DFT results

compound & symmetry & system & functional & remark & result \\
\hline
a-InGaZnO$_4$ model prepared by cooling at 3 K/ps & - & Zn atom (bonded to 4 O; 2.67 Å from the defect) at interstitial H (charge +1; as a hydroxyl; nearest metals Zn at 2.4 Å, Zn at 2.4 Å, In at 2.6 Å, Zn at 2.7 Å and In at 2.9 Å) & LAK on r2SCAN geometries & such values missed their lab check; a learned potential made the glass & quadrupole coupling C_Q of ⁶⁷Zn 20.4 MHz \\
the Al vacancy on Al-terminated CsCl-type RuAl(111) & - & ideal cut, lowest-energy termination & DFT-r2SCAN & not checked against measurements; this ideal face wouldn't be stable in equilibrium; uses lower magnetic states in which it wasn't relaxed & Vineyard attempt frequency 6.8 THz; magnitude of the saddle's imaginary frequency 2.1 THz \\
hydroxylated α-cristobalite SiO$_2$(101) with 4.9 single silanols per nm² & - & etch step (*CH2)(*O)2SiF + CH3F(g) → (*O)2SiF2 + *CH2(CH3) (CH3F breaking the Si-C back bond; CH2 in place of one of the site's O neighbours), A = 1.63 nm² per surface cell & transition-state theory on HSE06-D3(BJ)//r2SCAN+rVV10 & r2SCAN+rVV10 missed its lab check on barriers & log10 of the rate of crossing the barrier in s⁻¹ (from the gas at 1 Torr, per free site, 25 °C) -51.0; log10 of the rate of crossing the barrier in s⁻¹ (from the gas at 1 Torr, per free site, 250 °C) -28.2; log10 of the rate of crossing the barrier in s⁻¹ (from the gas at 1 Torr, per free site, 600 °C) -15.8; log10 of the rate constant of crossing the barrier in s⁻¹ (from the adsorbed state, 25 °C) -46.0; log10 of the rate constant of crossing the barrier in s⁻¹ (from the adsorbed state, 250 °C) -21.3; log10 of the rate constant of crossing the barrier in s⁻¹ (from the adsorbed state, 600 °C) -8.1 \\
reaction Ru(chd)(CO)3* → Ru(cyclo[CH2CHCHCHCHCH])(CO)3* + H* on Ru(0001) precovered with 10.1 O per nm² & - & 1.59 nm² cell, chd: 1,3-cyclohexadiene & harmonic transition-state theory on rev-vdW-DF2 & this method missed its lab check on clean surfaces' barriers & log10 of the forward rate constant in s⁻¹ (200 °C) 4.5; log10 of the forward rate constant in s⁻¹ (300 °C) 6.7; log10 of the forward rate constant in s⁻¹ (400 °C) 8.2; log10 of the backward rate constant in s⁻¹ (300 °C, per site at unit coverages) 4.7; log10 of the reaction probability per collision from the gas (300 °C, if the layer doesn't block it) -2.0 \\
HCl adsorbed on clean Si(100)-p(2×2) with tilted dimers, 3.4 molecules nm⁻² & - & A = 1.18 nm² per surface cell & r2SCAN+rVV10 & this method missed its lab check on level shifts & highest occupied level of the slab (relative to vacuum) -5.89 eV; lowest unoccupied level of the slab (relative to vacuum) -4.50 eV \\
beta-Si$_3$N$_4$ & - & interstitial carbon (C$_\text{i}$), net spin moment: 1 μB for charge -3, 0 μB for charge -4, metastable defect configuration for charge -3 & HSE06 + one-dimensional multiphonon theory & one charge is never the lowest (negative U); the same atoms are lower as another defect; an unsure charge correction; from an extrapolated curve; other routes probably dominate; such values missed their lab check badly, and real capture can be far faster & direct multiphonon capture cross-section at 300 K (hole capture at charge -4) 1.6e-22 cm²; direct multiphonon capture cross-section at 150 K (hole capture at charge -4) 1.8e-22 cm²; direct multiphonon capture cross-section at 450 K (hole capture at charge -4) 3.6e-22 cm²; direct multiphonon capture coefficient at 300 K (hole capture at charge -4) 1.8e-15 cm³/s; activation energy of the capture cross-section near 300 K (hole capture at charge -4) 0.03 eV \\
Langmuir–Hinshelwood step MoF$_6$* + AlH$_2$* → MoF$_5$* + AlH$_2$F* on Mo(110) & - & - & rev-vdW-DF2 & this method missed its lab check; an adsorbed state has a lower form, perhaps behind a barrier; a lower path, on which other bonds change too, may exist; only an estimate, as no saddle converged & activation barrier from the separately adsorbed reactants 0.23 eV \\
rock-salt TaC & Fm-3m & interstitial hydrogen (H$_\text{i}$), at the energy minimum of the migration path & RPBE & not checked against measurements & relaxation volume 3.4 Å³ \\
m-HfO$_2$ & - & complex formed by an oxygen-site vacancy and aluminum at the hafnium position (V$_\text{O}$–Al$_\text{Hf}$), most stable configuration of each charge state & DD-r2SCAN & not checked against measurements & relaxation volume (charge 0) -2.9 Å³ \\
aqueous conversion of [Al(HSO3)(OH)(H2O)4]⁺ (octahedral, singlet, ligand bound by 1 O, protonated at O) to [Al(SO3)(H2O)4]⁺ (octahedral, singlet, ligand bound by 2 O) & - & balanced by liquid water; ligand, in any protonation state: sulfite & r2SCAN-D4/SMD//B3LYP-D4 with no outer waters & not checked against measurements & standard Gibbs energy change at 25 °C 10.6 kJ/mol \\